DFT results

When the (10-11) surface of Ca3CoIrO6 in R-3c (ending in Ca over O, from the bulk band edges) is calculated with DFT-r2SCAN, the ionisation energy is 3.90 eV.
We ran r2SCAN+U+rVV10 on the (10-2) facet of K₂Co(CO₃)₂·4H₂O in P2₁/c (terminated by H over K, from the bulk band edges) and found that its ionisation energy is 4.85 eV.
We ran DFT-HSE06 on the (110) facet of Tl₂CdGeTe₄ in I-42m (terminated by half a plane of Tl over Te, from the bulk band edges) and found that its ionisation energy is 4.35 eV.
We ran DFT-r2SCAN on the (100) surface of H-type La2Si2O7 in P-1 (ending in O over Si, O, LaO, La, 6 O, LaSi, 2 Si and O, from the bulk band edges) and found that its ionisation energy is 7.42 eV.